At the the study of a defect in DD-RSH-CAM (with r2SCAN's lattice and size correction) level, the point defect v_F in rhombohedral BaSiF6 (barium hexafluorosilicate) (space group R-3m) shows a DD-RSH-CAM donor ionisation energy E_CBM − E_D of the anion vacancy of 4.41 eV, an E_A − E_VBM of the defect (DD-RSH-CAM) of 10.70 eV and a deepest defect level from the nearest band edge (DD-RSH-CAM) of 4.41 eV. According to the study of a defect in DD-RSH-CAM (with r2SCAN's lattice and size correction), the point defect v_H in monoclinic Mg7H12F2 (space group P2_1/c) has a DD-RSH-CAM donor ionisation energy E_CBM − E_D of the anion vacancy of 2.65 eV, an E_A − E_VBM of the defect (DD-RSH-CAM) of 4.94 eV and a deepest defect level from the nearest band edge (DD-RSH-CAM) of 2.65 eV.